Q: What does rev-vdW-DF2 give for Sb in place of one Ti atom 5.1 Å below the Si/Ti-terminated Ti5Si3(0001) surface?
A: The height of Sb above the clean surface's top atoms is -5.11 Å, the displacement of Sb from the lattice site is 0.13 Å, the distance from Sb to the nearest Si is 2.75 Å, the distance from Sb to the nearest Ti is 3.00 Å, the Bader charge of Sb is -0.55 e and the largest displacement of a host atom is 0.35 Å.